The (101) surface of Fe2Co4NiBe in P4/mmm was studied in DFT (r2SCAN), where its surface energy equals 2.71 J/m2.
The (111) surface of MnCe2Se4 in P21 was studied in DFT (r2SCAN), where its surface energy equals 0.49 J/m2.